r2SCAN predicts that AsNaS2 (P21/c) has a highest LO frequency of the IR-active modes of 430 cm⁻¹. r2SCAN gives O9P2Se2 (Cc) a highest LO frequency of the IR-active modes of 1210 cm⁻¹. r2SCAN gives Mg3O8Ta2 (C2/c) a highest LO frequency of the IR-active modes of 841 cm⁻¹. r²SCAN+U+rVV10 and HSE06 gives As4CoF18 (P21/c) a highest LO frequency of the IR-active modes of 780 cm⁻¹. r²SCAN and r²SCAN+rVV10 predicts that Cl3HgTl (Pnma) has a highest LO frequency of the IR-active modes of 285 cm⁻¹. r2SCAN gives AgF4OV (P21/c) a highest LO frequency of the IR-active modes of 1010 cm⁻¹. r²SCAN+U and HSE06 gives Ca2O3V (P-3m1) a highest LO frequency of the IR-active modes of 594 cm⁻¹. r2SCAN predicts that thorium nitride chloride (P4/nmm) has a highest LO frequency of the IR-active modes of 633 cm⁻¹. r2SCAN predicts that LiInRh4O8 (F-43m) has a highest LO frequency of the IR-active modes of 630 cm⁻¹. r2SCAN gives Cs2NaAu3(CN)6 (P63/mmc) a highest LO frequency of the IR-active modes of 2215 cm⁻¹. r2SCAN predicts that Pd(SeO3)2 (P21/c) has a highest LO frequency of the IR-active modes of 794 cm⁻¹. r²SCAN and HSE06 predicts that Ba2Cu2O10PtSrY2 (C2/m) has a highest LO frequency of the IR-active modes of 681 cm⁻¹. r2SCAN gives Cs2LiAsO4 (Cmc21) a highest LO frequency of the IR-active modes of 852 cm⁻¹. r2SCAN predicts that Zn7P10 (Fdd2) has a highest LO frequency of the IR-active modes of 496 cm⁻¹. r2SCAN predicts that In2Ga4O9 (P-3c1) has a highest LO frequency of the IR-active modes of 665 cm⁻¹. r²SCAN+rVV10 and HSE06 predicts that CeRbSe2 (R-3m) has a highest LO frequency of the IR-active modes of 200 cm⁻¹. r²SCAN+U and HSE06 gives BiF6Mo (R-3) a highest LO frequency of the IR-active modes of 567 cm⁻¹. PBEsol+U predicts that MgNiP2O7 (C2) has a highest LO frequency of the IR-active modes of 1203 cm⁻¹. r2SCAN gives O7SnV2 (Pa-3) a highest LO frequency of the IR-active modes of 1046 cm⁻¹. r²SCAN+U predicts that Mo3O8Zn2 (P63mc) has a highest LO frequency of the IR-active modes of 846 cm⁻¹. r²SCAN and r²SCAN+rVV10 gives diindium pentatelluride (C2/m) a highest LO frequency of the IR-active modes of 200 cm⁻¹. r²SCAN and r²SCAN+rVV10 gives YAsTe (Pnma) a highest LO frequency of the IR-active modes of 204 cm⁻¹. r2SCAN gives KNaO5PrTa (P4/nmm) a highest LO frequency of the IR-active modes of 853 cm⁻¹. r²SCAN and HSE06 predicts that BiO7Sr4 (P21) has a highest LO frequency of the IR-active modes of 640 cm⁻¹.